Relaxed structures from a DFT study of Be on Ga's site at the Ga core of the Frank partial of vacancy type in GaAs (F-43m)

They can include metastable forms and reference structures, such as a clean host or a free molecule. Learned potentials proposed many of the starting structures, and made any amorphous part.

The defect in the dipole's cell (As308BeGa307), relaxed in r2SCAN:
616
Lattice="21.3215 -21.2769 -1.8854 20.0624 21.2769 1.9412 0 0 16.0337" pbc="T T T"
As 23.967 -11.874 0.049
Ga 26.285 -11.037 0.027
As 26.288 -8.579 0.032
Ga 28.533 -7.606 0.005
As 33.067 -7.448 0.031
Ga 7.864 -6.641 0.043
As 28.505 -5.197 0.02
Ga 24.011 -4.527 0.042
As 7.915 -4.171 0.032
Ga 30.55 -3.867 0.031
As 35.278 -3.734 0.049
Ga 10.279 -3.617 -0.031
Ga 3.353 -2.957 0.03
As 24.117 -2.097 0.047
Ga 26.357 -1.14 0.021
As 3.497 -0.471 0.041
As 37.707 -0.356 0.048
As 19.104 -18.345 0.091
Ga 21.491 -17.581 0.093
As 21.581 -15.118 0.072
Ga 23.938 -14.337 0.059
Ga 16.943 -14.104 0.077
As 16.999 -11.638 0.071
Ga 19.346 -10.948 0.065
Ga 12.424 -10.41 0.078
As 19.379 -8.498 0.064
As 12.443 -7.953 0.09
Ga 21.701 -7.748 0.053
Ga 14.813 -7.392 0.06
Ga 35.274 -6.259 0.05
As 21.712 -5.303 0.055
As 14.849 -4.96 0.063
Ga 17.197 -4.326 0.07
Ga 37.638 -2.852 0.054
As 17.255 -1.908 0.093
Ga 29.519 -1.687 0.063
Ga 19.572 -1.166 0.076
Ga 12.707 -0.596 0.097
As 26.346 1.23 0.147
Ga 14.965 2.117 0.219
As 12.608 1.736 0.871
Ga 9.472 7.574 1.786
As 7.359 6.187 1.938
As 14.094 7.658 1.924
As 9.531 10.033 1.874
As 16.308 11.026 1.949
Ga 11.683 11.338 1.912
Ga 27.458 -14.288 2.034
As 27.472 -11.785 2.039
Ga 29.684 -10.617 2.013
As 29.755 -8.153 2.029
Ga 25.148 -7.761 2.038
Ga 31.887 -6.778 2.039
As 25.149 -5.311 2.042
Ga 27.404 -4.374 2.024
As 31.881 -4.263 2.038
As 4.505 -3.836 2.032
Ga 6.894 -3.166 2.034
Ga 34.054 -2.931 2.046
As 27.723 -1.943 2.028
Ga 23.019 -1.18 2.048
As 7.173 -0.652 2.023
As 34.058 -0.306 2.04
Ga 4.813 0.318 2.02
Ga 31.856 0.987 2.029
As 23.155 1.236 2.043
Be 25.3 1.954 2.028
As 4.969 2.819 2.01
As 32.153 3.472 2.02
Ga 7.377 3.608 2.017
Ga 34.536 4.026 2.024
As 25.299 4.188 2.02
As 18.546 4.522 2.044
Ga 27.597 4.896 2.017
Ga 20.84 5.294 2.025
As 34.648 6.514 2.013
As 27.711 7.338 2.003
As 20.85 7.737 1.992
Ga 30.089 7.848 2.006
Ga 23.167 8.472 1.995
Ga 16.341 8.583 1.962
As 30.117 10.311 1.999
As 23.188 10.918 1.981
Ga 25.526 11.602 1.987
Ga 18.615 11.864 1.963
As 25.562 14.051 1.977
As 18.637 14.321 1.954
Ga 20.977 15.102 1.965
As 21.044 17.562 1.958
As 22.679 -18.408 2.102
Ga 17.934 -17.494 2.093
As 25.117 -15.147 2.066
As 18.06 -15.014 2.081
Ga 20.421 -14.279 2.077
As 20.477 -11.815 2.068
As 13.545 -11.338 2.071
Ga 22.813 -11.044 2.056
Ga 15.898 -10.717 2.074
As 22.839 -8.585 2.054
As 15.924 -8.265 2.075
As 8.958 -7.569 2.054
Ga 18.273 -7.617 2.068
Ga 11.308 -6.964 2.064
As 18.304 -5.18 2.073
As 11.325 -4.48 2.071
Ga 20.62 -4.436 2.061
Ga 13.736 -4.115 2.068
As 20.717 -2 2.063
As 13.711 -1.719 2.077
Ga 16.091 -1.074 2.083
Ga 38.949 0.452 2.051
As 16.266 1.317 2.094
Ga 18.537 2.09 2.062
Ga 13.998 5.263 2.127
As 11.572 4.748 2.537
As 12.752 1.499 3.388
As 10.85 6.887 3.661
As 26.344 1.225 3.909
Ga 12.898 8.282 3.906
As 12.89 10.716 3.923
As 15.147 14.25 3.942
As 17.502 17.597 3.947
As 19.968 20.875 3.948
Ga 26.273 -11.037 4.044
As 26.279 -8.577 4.045
As 12.448 -7.938 4.045
Ga 28.508 -7.573 4.026
As 33.072 -7.461 4.041
As 28.492 -5.175 4.036
Ga 24.015 -4.529 4.048
Ga 30.549 -3.865 4.041
As 35.278 -3.735 4.048
Ga 3.353 -2.96 4.028
As 24.118 -2.099 4.046
Ga 29.518 -1.686 3.989
Ga 26.36 -1.145 4.043
As 3.501 -0.476 4
Ga 1.161 0.395 3.995
As 30.509 0.51 4.034
Ga 35.354 0.512 4.035
Ga 21.908 2.002 3.997
Ga 15.05 2.113 4.029
As 8.557 2.615 4.045
As 35.615 3.044 4.031
Ga 3.748 3.652 3.995
As 28.733 4.119 4.034
As 21.929 4.444 4.033
Ga 31.117 4.472 4.036
Ga 24.252 5.153 3.987
Ga 17.439 5.345 4.044
As 31.207 6.933 4.016
Ga 33.571 7.477 4.019
As 24.276 7.596 3.99
As 17.442 7.779 3.986
Ga 26.608 8.269 3.981
Ga 19.741 8.582 3.995
As 26.64 10.706 3.985
As 19.75 11.032 3.974
Ga 29.014 11.246 3.999
Ga 15.132 11.773 3.951
Ga 22.077 11.792 3.982
As 22.12 14.25 3.972
Ga 24.473 14.967 3.982
Ga 17.467 15.128 3.955
Ga 19.871 18.398 3.957
As 19.105 -18.346 4.101
Ga 21.492 -17.585 4.106
As 21.579 -15.121 4.085
Ga 23.935 -14.342 4.074
Ga 16.941 -14.109 4.082
As 23.959 -11.876 4.063
As 16.999 -11.643 4.075
Ga 19.346 -10.95 4.072
Ga 12.435 -10.394 4.06
As 19.38 -8.499 4.07
Ga 21.703 -7.75 4.059
Ga 14.814 -7.37 4.085
Ga 7.857 -6.638 4.059
Ga 35.275 -6.261 4.056
As 21.715 -5.305 4.061
As 14.841 -4.933 4.095
Ga 17.194 -4.322 4.077
As 7.9 -4.164 4.063
Ga 37.637 -2.851 4.062
As 17.255 -1.904 4.068
Ga 19.572 -1.16 4.051
Ga 12.712 -0.786 4.136
As 37.706 -0.355 4.053
Ga 8.249 0.112 4.148
As 19.592 1.268 4.084
As 15.175 4.506 4.088
Ga 10.269 -3.642 4.177
Ga 11.033 3.092 4.25
As 10.355 -1.223 4.816
Ga 28.545 1.818 4.765
Ga 9.558 7.331 5.785
As 9.596 9.881 5.83
As 7.348 6.149 5.9
As 13.995 7.527 5.939
Ga 11.684 11.315 5.925
Ga 27.492 -14.309 6.047
As 27.487 -11.802 6.035
Ga 29.713 -10.662 5.956
As 29.769 -8.183 6.002
Ga 25.145 -7.757 6.05
Ga 31.887 -6.777 6.037
Ga 27.4 -4.362 6.04
As 31.882 -4.261 6.044
As 4.469 -3.851 6.041
As 27.739 -1.931 6.039
Ga 22.984 -1.249 6.046
As 34.116 -0.335 6.045
Ga 4.666 0.338 6.03
Ga 31.917 0.871 6.031
As 22.953 1.175 6.037
Ga 25.245 1.898 5.978
As 4.952 2.821 5.999
As 32.151 3.41 6.027
Ga 7.377 3.601 6.017
Ga 34.522 4.017 6.034
As 25.34 4.336 6.014
Ga 27.667 5.055 6.016
Ga 20.822 5.284 6.031
As 34.646 6.507 6.025
As 27.709 7.456 6.008
As 20.861 7.729 5.996
Ga 30.104 7.878 6.013
Ga 16.254 8.515 5.98
Ga 23.177 8.464 5.991
As 30.13 10.334 6.006
As 23.19 10.911 5.985
As 16.283 10.979 5.961
Ga 25.532 11.581 5.994
Ga 18.594 11.841 5.974
As 25.561 14.036 5.989
As 18.627 14.305 5.963
Ga 20.97 15.093 5.971
As 21.042 17.557 5.962
As 22.691 -18.407 6.114
Ga 17.932 -17.493 6.102
As 25.135 -15.148 6.075
As 18.057 -15.012 6.09
Ga 20.417 -14.278 6.086
As 20.475 -11.814 6.077
As 13.534 -11.318 6.078
Ga 22.809 -11.041 6.066
Ga 15.896 -10.732 6.079
As 22.837 -8.583 6.064
As 15.923 -8.286 6.077
As 8.972 -7.574 6.061
Ga 18.268 -7.627 6.075
Ga 11.358 -7.092 6.077
As 25.147 -5.307 6.053
As 18.293 -5.193 6.078
As 11.412 -4.664 6.084
Ga 20.607 -4.455 6.065
Ga 13.748 -4.009 6.102
Ga 6.835 -3.168 6.064
Ga 34.068 -2.947 6.053
As 20.67 -2.023 6.066
As 13.861 -1.565 6.143
Ga 16.213 -1.031 6.088
As 6.925 -0.637 6.084
Ga 38.956 0.45 6.059
As 16.071 1.371 6.133
Ga 18.41 2.107 6.07
As 18.517 4.533 6.068
Ga 13.902 5.077 6.074
As 12.111 3.435 6.386
Ga 28.6 1.825 7.243
As 10.386 -1.186 7.344
As 10.705 6.867 7.842
Ga 12.831 8.204 7.936
As 12.874 10.668 7.934
Ga 26.285 -11.038 8.044
As 26.287 -8.58 8.048
Ga 28.532 -7.606 8.02
As 33.066 -7.449 8.048
As 28.504 -5.197 8.033
As 7.916 -4.171 8.049
Ga 10.279 -3.616 7.986
Ga 3.353 -2.958 8.046
Ga 29.524 -1.69 8.032
Ga 26.361 -1.213 8.041
Ga 8.335 0.208 7.963
Ga 1.159 0.397 8.035
As 30.522 0.502 8.032
As 26.389 1.164 8.015
Ga 21.878 2.013 8.045
As 8.587 2.823 8.045
As 35.614 3.042 8.038
Ga 3.768 3.652 8.004
As 28.732 4.117 8.004
As 21.928 4.448 8.038
Ga 31.119 4.473 8.016
Ga 24.235 5.182 8.004
As 31.207 6.934 8.017
Ga 33.568 7.49 8.024
As 24.272 7.615 8.009
As 17.451 7.778 7.981
Ga 26.611 8.267 8.03
Ga 19.747 8.579 7.989
As 26.638 10.703 8.011
As 19.75 11.027 7.979
Ga 29.01 11.245 8.009
Ga 15.112 11.758 7.956
Ga 22.076 11.785 7.986
As 15.141 14.244 7.951
As 22.111 14.241 7.978
Ga 24.459 14.956 7.986
Ga 17.463 15.126 7.963
As 17.503 17.598 7.955
Ga 19.877 18.4 7.964
As 19.992 20.878 7.956
As 19.104 -18.345 8.107
Ga 21.49 -17.581 8.11
As 21.581 -15.118 8.089
Ga 23.938 -14.338 8.076
Ga 16.942 -14.105 8.094
As 23.967 -11.874 8.066
As 16.998 -11.639 8.087
Ga 19.344 -10.95 8.082
Ga 12.428 -10.406 8.095
As 19.377 -8.5 8.08
As 12.445 -7.95 8.107
Ga 21.699 -7.753 8.069
Ga 14.814 -7.391 8.077
Ga 7.864 -6.641 8.06
Ga 35.273 -6.26 8.067
As 21.707 -5.309 8.07
As 14.849 -4.959 8.079
Ga 24.007 -4.54 8.057
Ga 17.196 -4.327 8.085
Ga 30.55 -3.871 8.05
As 35.277 -3.734 8.065
Ga 37.637 -2.852 8.071
As 24.102 -2.108 8.054
As 17.252 -1.909 8.107
Ga 19.569 -1.171 8.083
Ga 12.709 -0.594 8.114
As 3.496 -0.472 8.059
As 37.705 -0.356 8.064
Ga 35.352 0.511 8.059
As 19.578 1.259 8.052
As 15.117 4.522 8.117
Ga 17.396 5.346 8.077
Ga 14.967 2.117 8.233
Ga 10.733 4.36 8.161
As 12.611 1.738 8.889
Ga 9.472 7.573 9.802
As 14.095 7.657 9.94
As 9.531 10.033 9.891
Ga 11.683 11.337 9.928
Ga 29.683 -10.616 10.03
As 29.754 -8.152 10.046
Ga 27.404 -4.381 10.041
As 4.505 -3.836 10.049
As 27.729 -1.951 10.045
As 7.174 -0.652 10.04
Ga 4.813 0.317 10.037
Ga 31.86 0.988 10.046
Ga 25.299 1.95 10.046
As 4.969 2.819 10.026
As 32.151 3.472 10.037
Ga 7.377 3.608 10.034
Ga 34.535 4.026 10.04
As 25.303 4.359 10.037
Ga 27.65 4.915 10.034
Ga 20.835 5.298 10.042
As 7.359 6.186 9.954
As 34.648 6.514 10.029
As 27.724 7.354 10.02
As 20.848 7.739 10.009
Ga 30.101 7.859 10.023
Ga 23.164 8.474 10.011
Ga 16.343 8.582 9.979
As 30.122 10.319 10.015
As 23.188 10.919 9.997
As 16.309 11.025 9.966
Ga 25.527 11.602 10.004
Ga 18.616 11.863 9.98
As 25.562 14.051 9.994
As 18.637 14.32 9.971
Ga 20.978 15.099 9.982
As 21.045 17.561 9.975
As 22.679 -18.408 10.118
Ga 17.934 -17.494 10.11
As 25.117 -15.147 10.083
As 18.06 -15.015 10.098
Ga 20.42 -14.28 10.094
Ga 27.458 -14.288 10.05
As 20.477 -11.816 10.085
As 27.472 -11.785 10.056
As 13.544 -11.339 10.088
Ga 22.812 -11.045 10.073
Ga 15.897 -10.719 10.091
As 22.838 -8.587 10.071
As 15.921 -8.268 10.092
Ga 25.147 -7.765 10.055
As 8.958 -7.568 10.072
Ga 18.269 -7.623 10.085
Ga 11.308 -6.963 10.081
Ga 31.887 -6.779 10.056
As 25.147 -5.315 10.058
As 18.295 -5.187 10.09
As 11.326 -4.479 10.087
Ga 20.61 -4.452 10.077
As 31.881 -4.264 10.055
Ga 13.736 -4.114 10.085
Ga 6.894 -3.167 10.051
Ga 34.053 -2.931 10.063
As 20.692 -2.017 10.08
As 13.712 -1.719 10.094
Ga 23 -1.246 10.065
Ga 16.091 -1.075 10.1
As 34.059 -0.306 10.056
Ga 38.947 0.452 10.067
As 22.991 1.18 10.061
As 16.266 1.317 10.111
Ga 18.535 2.092 10.079
As 18.543 4.522 10.061
Ga 13.999 5.262 10.144
As 11.573 4.747 10.554
As 12.755 1.5 11.406
As 10.85 6.886 11.678
Ga 12.898 8.282 11.922
As 12.891 10.716 11.939
Ga 28.508 -7.573 12.044
Ga 3.353 -2.96 12.044
As 3.501 -0.476 12.017
Ga 1.161 0.395 12.012
Ga 15.053 2.112 12.049
As 35.614 3.044 12.049
Ga 3.748 3.652 12.012
As 31.207 6.933 12.034
Ga 33.571 7.476 12.037
As 24.274 7.616 12.018
As 17.443 7.778 12.004
Ga 26.613 8.27 12.004
Ga 19.741 8.582 12.016
As 26.641 10.707 12.002
As 19.75 11.031 11.992
Ga 29.015 11.248 12.017
Ga 15.133 11.772 11.968
Ga 22.078 11.789 12.002
As 22.121 14.248 11.989
As 15.147 14.25 11.959
Ga 24.473 14.967 11.999
Ga 17.467 15.128 11.972
As 17.501 17.597 11.964
Ga 19.871 18.397 11.973
As 19.967 20.875 11.965
As 19.105 -18.346 12.118
Ga 21.492 -17.585 12.123
As 21.579 -15.121 12.102
Ga 23.935 -14.342 12.091
Ga 16.941 -14.11 12.1
As 23.959 -11.877 12.08
As 16.998 -11.644 12.092
Ga 19.345 -10.952 12.09
Ga 26.272 -11.038 12.061
Ga 12.435 -10.395 12.077
As 26.279 -8.578 12.063
As 19.378 -8.502 12.087
As 12.447 -7.939 12.062
Ga 21.701 -7.755 12.077
As 33.072 -7.461 12.058
Ga 14.813 -7.371 12.102
Ga 7.857 -6.638 12.076
Ga 35.275 -6.261 12.073
As 21.71 -5.311 12.079
As 28.49 -5.175 12.056
As 14.84 -4.934 12.112
Ga 24.011 -4.542 12.066
Ga 17.192 -4.324 12.096
As 7.901 -4.164 12.08
Ga 30.548 -3.868 12.057
As 35.278 -3.735 12.065
Ga 37.636 -2.851 12.078
As 24.103 -2.11 12.073
As 17.252 -1.905 12.087
Ga 29.52 -1.689 12.06
Ga 19.569 -1.165 12.078
Ga 26.363 -1.218 12.057
As 37.704 -0.355 12.07
As 30.524 0.501 12.061
Ga 35.351 0.513 12.054
As 26.389 1.159 12.075
As 19.572 1.265 12.111
Ga 21.875 2.015 12.076
As 8.558 2.615 12.062
As 28.733 4.111 12.064
As 15.176 4.506 12.105
As 21.92 4.45 12.055
Ga 31.118 4.472 12.055
Ga 24.23 5.183 12.066
Ga 17.441 5.344 12.065
Ga 10.269 -3.642 12.194
Ga 12.713 -0.786 12.153
Ga 8.249 0.112 12.165
Ga 11.035 3.092 12.268
As 10.356 -1.223 12.832
Ga 28.602 1.823 12.843
Ga 9.557 7.332 13.801
As 9.596 9.882 13.847
As 7.348 6.149 13.917
Ga 11.684 11.315 13.941
Ga 29.713 -10.662 13.972
As 29.769 -8.183 14.019
Ga 4.666 0.338 14.046
As 4.953 2.821 14.015
As 32.15 3.409 14.048
Ga 7.377 3.601 14.034
Ga 27.668 5.054 14.046
As 34.645 6.506 14.043
As 13.995 7.527 13.956
As 27.708 7.456 14.03
As 20.861 7.729 14.016
Ga 30.104 7.878 14.032
Ga 16.254 8.515 13.998
Ga 23.177 8.464 14.028
As 30.129 10.334 14.024
As 23.19 10.911 14.008
As 16.283 10.979 13.978
Ga 25.532 11.581 14.013
Ga 18.594 11.841 13.991
As 25.561 14.036 14.006
As 18.627 14.305 13.979
Ga 20.97 15.093 13.988
As 21.042 17.557 13.978
As 22.691 -18.407 14.131
Ga 17.932 -17.493 14.119
As 25.135 -15.148 14.092
As 18.057 -15.012 14.107
Ga 20.417 -14.278 14.103
Ga 27.493 -14.309 14.064
As 20.475 -11.814 14.095
As 27.487 -11.801 14.052
As 13.533 -11.319 14.095
Ga 22.809 -11.041 14.084
Ga 15.896 -10.732 14.097
As 22.837 -8.583 14.082
As 15.923 -8.287 14.094
Ga 25.145 -7.757 14.068
As 8.971 -7.576 14.078
Ga 18.268 -7.627 14.093
Ga 11.357 -7.093 14.094
Ga 31.886 -6.777 14.054
As 25.147 -5.307 14.072
As 18.293 -5.193 14.096
As 11.411 -4.665 14.101
Ga 20.607 -4.455 14.085
Ga 27.4 -4.362 14.064
As 31.882 -4.26 14.061
Ga 13.748 -4.01 14.12
As 4.469 -3.851 14.058
Ga 6.835 -3.167 14.081
Ga 34.069 -2.947 14.07
As 20.669 -2.023 14.089
As 27.739 -1.932 14.065
Ga 22.984 -1.249 14.082
Ga 16.213 -1.032 14.109
As 6.925 -0.637 14.1
As 34.117 -0.336 14.068
Ga 38.956 0.45 14.076
Ga 31.917 0.87 14.064
As 22.954 1.175 14.08
Ga 25.246 1.898 14.11
Ga 18.41 2.107 14.108
Ga 34.522 4.017 14.052
As 25.34 4.336 14.055
As 18.517 4.534 14.089
Ga 13.904 5.078 14.092
Ga 20.822 5.285 14.068
As 13.861 -1.566 14.161
As 16.072 1.371 14.156
As 12.111 3.438 14.404
Ga 28.545 1.819 15.32
As 10.385 -1.188 15.36
As 10.704 6.869 15.859
Ga 8.335 0.208 15.98
Ga 3.769 3.652 16.021
As 28.732 4.125 16.034
Ga 31.117 4.473 16.035
As 31.206 6.934 16.035
Ga 33.567 7.49 16.042
As 24.274 7.595 16.037
As 17.45 7.778 15.998
Ga 12.831 8.205 15.953
Ga 19.747 8.579 16.01
As 12.873 10.668 15.951
As 26.637 10.702 16.028
As 19.75 11.028 15.997
Ga 29.008 11.243 16.027
Ga 15.112 11.758 15.973
Ga 22.076 11.788 16.006
As 15.141 14.244 15.967
As 22.111 14.244 15.996
Ga 24.459 14.956 16.003
Ga 17.463 15.126 15.979
As 17.503 17.598 15.971
Ga 19.877 18.4 15.981
As 19.992 20.879 15.972
Ga 1.159 0.397 16.051
As 30.508 0.51 16.058
Ga 35.355 0.51 16.079
As 19.598 1.262 16.079
Ga 21.913 2.001 16.123
As 8.587 2.823 16.062
As 35.614 3.041 16.056
As 21.938 4.442 16.06
As 15.117 4.522 16.135
Ga 24.258 5.153 16.082
Ga 17.396 5.347 16.098
Ga 26.607 8.266 16.053
Ga 10.732 4.363 16.178
